## molybdenum phosphide (MoP) (P-6m2), under 1.5 GPa pressure
DFT (PBEsol) results
in-plane ρ_0 × λ (⊥ c): 12.39 10⁻¹⁶ Ω m²
c-axis resistivity–mean free path product: 8.902 10⁻¹⁶ Ω m²

## 2H-gallium arsenide, +1.5% equibiaxial strain in (0001), other strain components zero
RPBE results
elastic strain energy: 4.186 meV atom⁻¹
average in-plane stress (tensile positive): 1.952 GPa